{"compound": "orthorhombic CoGeTe", "space_group": "Pbca", "method": "M06-SX", "computed widest gap near the Fermi level [eV]": 1.177, "computed gap between filled and empty levels [eV]": 1.177, "measured": "band gap 0.6 eV (orthorhombic, approximate)"}